Calculated properties

Within HSE, AgGeNO [Pmmn] (remark: doubtful: it relaxed to a cell whose proportions differ from the given one's by over 8%) is found to have a Debye temperature from elastic constants of 385.1 K. Al3LaC3 [P63/mmc, #194] was studied in r²SCAN, where its electronic density of states near the Fermi level (within about 0.4 eV) equals 0.156 states/eV per atom. BiSb3Se2Te4 [R3m, #160] was studied in r2SCAN+D3(BJ), where its atomic volume equals 31.4 Å3/atom. ordered Zr0.5Ti0.5As [P63mc, #186] was studied in r²SCAN, where its atomic volume equals 18.9 Å3/atom. Within rVV10, ReWS3Te [P3m1, #156] is found to have an atomic volume of 20.0 Å3/atom. CsKPdC2 [P3m1] was studied in vdW-DF-C09, where its atomic volume equals 25.5 Å3/atom. MoLi2NaF6 [R-3, #148] (uniaxial strain ε = -1.5% along [0001]) was studied in TASK, where its maximum local spin moment equals 2.711 μB. Within HSE, Zr3Ga [P63/mmc] is found to have a min. optical phonon freq. at Γ (imag. as negative) of 104.5 cm⁻¹. Within r2SCAN+D3(BJ), Sr3BPO3 [P63/mmc] is found to have a ⟨ε∞⟩ of 4.384, a static refractive index n(0) averaged over directions of 2.094 and a ne − no of -0.085. Within GGA-PBEsol, Ca6La3SrBaK [I4mm, #107] is found to have a bulk modulus B of 15 GPa. Cu2GaScO4 [P-6m2, #187] (m/n superlattice, m = 2, n = 2) was studied in r²SCAN, where its formation energy equals -2.05 eV/atom. Within MACE-MPA-0 (machine-learned potential), NaCuGa2O4 [P-6m2] is found to have a min. optical phonon freq. at Γ (imag. as negative) of -120.7 cm⁻¹.